Computed values

- Sn2AsPS6 (R3, #146): rVV10 (remark: doubtful: the cell and its end members may not have kept one structure) energy of mixing from SnPS3 and SnAsS3 in the R-3 structure 0.225 meV/atom